## Al6P4SbAs(010) surface [Cm, monoclinic], film thickness 17.9 Å
LDA results
remark: doubtful: it includes the strain energy of another functional's geometry
E_surf: 1.11 J m-2

## ordered Cd0.25Zn0.75Se0.5Te0.5 [Cmm2, orthorhombic]
GGA-PBE results
θD^el: 217.6 K

## β-Ge3N4(0001) surface, film thickness 7.8 Å
WC results
E_vac − E_CBM: 5.29 eV

## trigonal Y2O2S(11-20) surface, film thickness 5.6 Å
LDA results
E_vac − E_CBM: 2.48 eV

## K2PtCl6-type Rb2TeCl6(111) surface, film thickness 6.1 Å
LDA results
ionization energy: 6.35 eV

## GeBi2Te4, Br_Te center (3-fold site) in a sheet, 1-in-16 replacement
LDA results
remark: doubtful
total magnetization of the cell: 0.000 Bohr magnetons
maximum spin magnetic moment on a single atom: 0.000 Bohr magnetons

## MoAs2 [I4/mmm], neutral As vacancy, 27-atom cell
PBE+D3(BJ) results
density of states within about 0.4 eV of the Fermi energy: 0.580 states/eV per atom

## Ge2Si5C(100) surface [I-4, tetragonal], film thickness 7.9 Å
GGA-PBEsol results
calculated band-gap energy: 0.00 eV